First-principles data

We ran transition-state theory with Eckart tunneling on r2SCAN-D4//ωB97X-D3(BJ) on the protonolysis reaction TaCl₅ + CH₃C(O)OH → Ta(CH₃C(O)O)Cl₄ + HCl in the gas phase (remark: the same calculation in ωB97M-V missed its lab check on rates; part of the path wasn't followed, so the barrier may be higher; overstated, as the saddle lies below the reactants) and found that its log₁₀ of the rate coefficient in cm³ molecule⁻¹ s⁻¹ at 100 °C in the high-pressure limit is -13.6, its log₁₀ of the rate coefficient in cm³ molecule⁻¹ s⁻¹ at 200 °C in the high-pressure limit is -13.7, its log₁₀ of the rate coefficient in cm³ molecule⁻¹ s⁻¹ at 300 °C in the high-pressure limit is -13.7 and its log₁₀ of the rate coefficient in cm³ molecule⁻¹ s⁻¹ at 400 °C in the high-pressure limit is -13.6.